Computed values

gaseous GaMeI2, name: diiodo(methyl)gallium
functional: binary-encounter-Bethe (BEB) theory on Hartree-Fock orbitals with an ωB97M-V threshold
remark: not checked against measurements
70 eV total electron ionisation (EI) cross-section: 15.8 Å²
100 eV total electron ionisation (EI) cross-section: 14.7 Å²
200 eV total electron ionisation (EI) cross-section: 11.1 Å²
500 eV total electron ionisation (EI) cross-section: 6.35 Å²
1000 eV total electron ionisation (EI) cross-section: 3.86 Å²

gaseous TeH(OMe), name: hydrido(methoxo)tellurium
functional: binary-encounter-Bethe (BEB) theory on Hartree-Fock orbitals with an ωB97M-V threshold
remark: not checked against measurements
70 eV total electron ionisation (EI) cross-section: 9.45 Å²
100 eV total electron ionisation (EI) cross-section: 9.04 Å²
200 eV total electron ionisation (EI) cross-section: 7.03 Å²
500 eV total electron ionisation (EI) cross-section: 4.07 Å²
1000 eV total electron ionisation (EI) cross-section: 2.45 Å²

gaseous RhI4, name: rhodium tetraiodide
functional: binary-encounter-Bethe (BEB) theory on Hartree-Fock orbitals with an ωB97M-V threshold
remark: not checked against measurements; its ionization threshold is unsure; Hartree-Fock's electronic state may differ from DFT's
70 eV total electron ionisation (EI) cross-section: 23.5 Å²
100 eV total electron ionisation (EI) cross-section: 21.8 Å²
200 eV total electron ionisation (EI) cross-section: 16.3 Å²
500 eV total electron ionisation (EI) cross-section: 9.16 Å²
1000 eV total electron ionisation (EI) cross-section: 5.46 Å²

gaseous TiCp(OMe)3, name: (cyclopentadienyl)trimethoxotitanium
functional: binary-encounter-Bethe (BEB) theory on Hartree-Fock orbitals with an ωB97M-V threshold
remark: not checked against measurements; Hartree-Fock's electronic state may differ from DFT's
70 eV total electron ionisation (EI) cross-section: 25.8 Å²
100 eV total electron ionisation (EI) cross-section: 25.7 Å²
200 eV total electron ionisation (EI) cross-section: 21.1 Å²
500 eV total electron ionisation (EI) cross-section: 12.7 Å²
1000 eV total electron ionisation (EI) cross-section: 7.81 Å²

gaseous ZnEt(nPr), name: ethyl(propyl)zinc
functional: binary-encounter-Bethe (BEB) theory on Hartree-Fock orbitals with an ωB97M-V threshold
remark: not checked against measurements
70 eV total electron ionisation (EI) cross-section: 16.7 Å²
100 eV total electron ionisation (EI) cross-section: 16.4 Å²
200 eV total electron ionisation (EI) cross-section: 13.2 Å²
500 eV total electron ionisation (EI) cross-section: 8.04 Å²
1000 eV total electron ionisation (EI) cross-section: 4.99 Å²

gaseous C6H5F, name: fluorobenzene
functional: binary-encounter-Bethe (BEB) theory on Hartree-Fock orbitals with an ωB97M-V threshold
remark: not checked against measurements
70 eV total electron ionisation (EI) cross-section: 12.5 Å²
100 eV total electron ionisation (EI) cross-section: 12.5 Å²
200 eV total electron ionisation (EI) cross-section: 10.2 Å²
500 eV total electron ionisation (EI) cross-section: 6.14 Å²
1000 eV total electron ionisation (EI) cross-section: 3.77 Å²

gaseous TeI, name: tellurium monoiodide
functional: binary-encounter-Bethe (BEB) theory on Hartree-Fock orbitals with an ωB97M-V threshold
remark: not checked against measurements
70 eV total electron ionisation (EI) cross-section: 10.3 Å²
100 eV total electron ionisation (EI) cross-section: 9.27 Å²
200 eV total electron ionisation (EI) cross-section: 6.59 Å²
500 eV total electron ionisation (EI) cross-section: 3.55 Å²
1000 eV total electron ionisation (EI) cross-section: 2.08 Å²

gaseous AlCl2(NC4H8), name: dichloro(pyrrolidino)aluminium
functional: binary-encounter-Bethe (BEB) theory on Hartree-Fock orbitals with an ωB97M-V threshold
remark: not checked against measurements
70 eV total electron ionisation (EI) cross-section: 20.2 Å²
100 eV total electron ionisation (EI) cross-section: 19.6 Å²
200 eV total electron ionisation (EI) cross-section: 15.4 Å²
500 eV total electron ionisation (EI) cross-section: 8.94 Å²
1000 eV total electron ionisation (EI) cross-section: 5.40 Å²

gaseous LaMe3, name: trimethyllanthanum
functional: binary-encounter-Bethe (BEB) theory on Hartree-Fock orbitals with an ωB97M-V threshold
remark: not checked against measurements; Hartree-Fock's electronic state may differ from DFT's
70 eV total electron ionisation (EI) cross-section: 16.9 Å²
100 eV total electron ionisation (EI) cross-section: 16.0 Å²
200 eV total electron ionisation (EI) cross-section: 12.2 Å²
500 eV total electron ionisation (EI) cross-section: 6.90 Å²
1000 eV total electron ionisation (EI) cross-section: 4.12 Å²

gaseous SiF(NHMe), name: fluoro(methylamido)silicon
functional: binary-encounter-Bethe (BEB) theory on Hartree-Fock orbitals with an ωB97M-V threshold
remark: not checked against measurements
70 eV total electron ionisation (EI) cross-section: 8.70 Å²
100 eV total electron ionisation (EI) cross-section: 8.59 Å²
200 eV total electron ionisation (EI) cross-section: 6.98 Å²
500 eV total electron ionisation (EI) cross-section: 4.19 Å²
1000 eV total electron ionisation (EI) cross-section: 2.56 Å²

gaseous AlMe2(OH), name: hydroxodimethylaluminium
functional: binary-encounter-Bethe (BEB) theory on Hartree-Fock orbitals with an ωB97M-V threshold
remark: not checked against measurements
70 eV total electron ionisation (EI) cross-section: 10.5 Å²
100 eV total electron ionisation (EI) cross-section: 10.2 Å²
200 eV total electron ionisation (EI) cross-section: 8.09 Å²
500 eV total electron ionisation (EI) cross-section: 4.73 Å²
1000 eV total electron ionisation (EI) cross-section: 2.87 Å²

gaseous Ti(OMe)4(OH2), name: aquatetramethoxotitanium
functional: binary-encounter-Bethe (BEB) theory on Hartree-Fock orbitals with an ωB97M-V threshold
remark: not checked against measurements; Hartree-Fock's electronic state may differ from DFT's
70 eV total electron ionisation (EI) cross-section: 21.9 Å²
100 eV total electron ionisation (EI) cross-section: 22.2 Å²
200 eV total electron ionisation (EI) cross-section: 18.7 Å²
500 eV total electron ionisation (EI) cross-section: 11.4 Å²
1000 eV total electron ionisation (EI) cross-section: 7.06 Å²

gaseous Ga(NH2), name: amidogallium
functional: binary-encounter-Bethe (BEB) theory on Hartree-Fock orbitals with an ωB97M-V threshold
remark: not checked against measurements
70 eV total electron ionisation (EI) cross-section: 5.89 Å²
100 eV total electron ionisation (EI) cross-section: 5.70 Å²
200 eV total electron ionisation (EI) cross-section: 4.63 Å²
500 eV total electron ionisation (EI) cross-section: 2.90 Å²
1000 eV total electron ionisation (EI) cross-section: 1.85 Å²

gaseous CMe, name: methylcarbon
functional: binary-encounter-Bethe (BEB) theory on Hartree-Fock orbitals with an ωB97M-V threshold
remark: not checked against measurements
70 eV total electron ionisation (EI) cross-section: 4.96 Å²
100 eV total electron ionisation (EI) cross-section: 4.81 Å²
200 eV total electron ionisation (EI) cross-section: 3.79 Å²
500 eV total electron ionisation (EI) cross-section: 2.21 Å²
1000 eV total electron ionisation (EI) cross-section: 1.33 Å²

gaseous RuOBr, name: bromooxoruthenium
functional: binary-encounter-Bethe (BEB) theory on Hartree-Fock orbitals with an ωB97M-V threshold
remark: not checked against measurements; its ionization threshold is unsure; Hartree-Fock's electronic state may differ from DFT's; a ground state's spin is unsure
70 eV total electron ionisation (EI) cross-section: 9.68 Å²
100 eV total electron ionisation (EI) cross-section: 9.47 Å²
200 eV total electron ionisation (EI) cross-section: 7.67 Å²
500 eV total electron ionisation (EI) cross-section: 4.61 Å²
1000 eV total electron ionisation (EI) cross-section: 2.82 Å²

gaseous AlMe2(Me-amd), name: (N,N'-dimethylacetamidinato)dimethylaluminium
functional: binary-encounter-Bethe (BEB) theory on Hartree-Fock orbitals with an ωB97M-V threshold
remark: not checked against measurements
70 eV total electron ionisation (EI) cross-section: 22.7 Å²
100 eV total electron ionisation (EI) cross-section: 22.1 Å²
200 eV total electron ionisation (EI) cross-section: 17.5 Å²
500 eV total electron ionisation (EI) cross-section: 10.2 Å²
1000 eV total electron ionisation (EI) cross-section: 6.16 Å²

gaseous RuCpCl(CO), name: carbonylchloro(cyclopentadienyl)ruthenium
functional: binary-encounter-Bethe (BEB) theory on Hartree-Fock orbitals with an ωB97M-V threshold
remark: not checked against measurements; Hartree-Fock's electronic state may differ from DFT's
70 eV total electron ionisation (EI) cross-section: 20.6 Å²
100 eV total electron ionisation (EI) cross-section: 20.4 Å²
200 eV total electron ionisation (EI) cross-section: 16.6 Å²
500 eV total electron ionisation (EI) cross-section: 9.90 Å²
1000 eV total electron ionisation (EI) cross-section: 6.05 Å²

gaseous IrI4, name: iridium tetraiodide
functional: binary-encounter-Bethe (BEB) theory on Hartree-Fock orbitals with an ωB97M-V threshold
remark: not checked against measurements; its ionization threshold is unsure; Hartree-Fock's electronic state may differ from DFT's
70 eV total electron ionisation (EI) cross-section: 24.2 Å²
100 eV total electron ionisation (EI) cross-section: 22.4 Å²
200 eV total electron ionisation (EI) cross-section: 16.7 Å²
500 eV total electron ionisation (EI) cross-section: 9.35 Å²
1000 eV total electron ionisation (EI) cross-section: 5.56 Å²

gaseous ReO, name: rhenium monoxide
functional: binary-encounter-Bethe (BEB) theory on Hartree-Fock orbitals with an ωB97M-V threshold
remark: not checked against measurements; Hartree-Fock's electronic state may differ from DFT's; a ground state's spin is unsure; lacks the spin-orbit correction
70 eV total electron ionisation (EI) cross-section: 6.34 Å²
100 eV total electron ionisation (EI) cross-section: 6.18 Å²
200 eV total electron ionisation (EI) cross-section: 5.01 Å²
500 eV total electron ionisation (EI) cross-section: 3.03 Å²
1000 eV total electron ionisation (EI) cross-section: 1.86 Å²

gaseous Te(NMe2)(OH), name: (dimethylamido)(hydroxo)tellurium
functional: binary-encounter-Bethe (BEB) theory on Hartree-Fock orbitals with an ωB97M-V threshold
remark: not checked against measurements
70 eV total electron ionisation (EI) cross-section: 14.0 Å²
100 eV total electron ionisation (EI) cross-section: 13.5 Å²
200 eV total electron ionisation (EI) cross-section: 10.7 Å²
500 eV total electron ionisation (EI) cross-section: 6.24 Å²
1000 eV total electron ionisation (EI) cross-section: 3.78 Å²

gaseous RhCl(NH2), name: amidochlororhodium
functional: binary-encounter-Bethe (BEB) theory on Hartree-Fock orbitals with an ωB97M-V threshold
remark: not checked against measurements; Hartree-Fock's electronic state may differ from DFT's; a ground state's spin is unsure
70 eV total electron ionisation (EI) cross-section: 11.0 Å²
100 eV total electron ionisation (EI) cross-section: 10.8 Å²
200 eV total electron ionisation (EI) cross-section: 8.81 Å²
500 eV total electron ionisation (EI) cross-section: 5.29 Å²
1000 eV total electron ionisation (EI) cross-section: 3.24 Å²

gaseous SiF2(SMe), name: difluoro(methanethiolato)silicon
functional: binary-encounter-Bethe (BEB) theory on Hartree-Fock orbitals with an ωB97M-V threshold
remark: not checked against measurements
70 eV total electron ionisation (EI) cross-section: 10.3 Å²
100 eV total electron ionisation (EI) cross-section: 10.2 Å²
200 eV total electron ionisation (EI) cross-section: 8.34 Å²
500 eV total electron ionisation (EI) cross-section: 5.04 Å²
1000 eV total electron ionisation (EI) cross-section: 3.10 Å²

gaseous SbH2(SH), name: dihydrido(sulfanyl)antimony
functional: binary-encounter-Bethe (BEB) theory on Hartree-Fock orbitals with an ωB97M-V threshold
remark: not checked against measurements
70 eV total electron ionisation (EI) cross-section: 9.46 Å²
100 eV total electron ionisation (EI) cross-section: 8.67 Å²
200 eV total electron ionisation (EI) cross-section: 6.31 Å²
500 eV total electron ionisation (EI) cross-section: 3.46 Å²
1000 eV total electron ionisation (EI) cross-section: 2.03 Å²

gaseous SiMe3(iPr), name: isopropyltrimethylsilane
functional: binary-encounter-Bethe (BEB) theory on Hartree-Fock orbitals with an ωB97M-V threshold
remark: not checked against measurements
70 eV total electron ionisation (EI) cross-section: 20.1 Å²
100 eV total electron ionisation (EI) cross-section: 19.4 Å²
200 eV total electron ionisation (EI) cross-section: 15.2 Å²
500 eV total electron ionisation (EI) cross-section: 8.78 Å²
1000 eV total electron ionisation (EI) cross-section: 5.29 Å²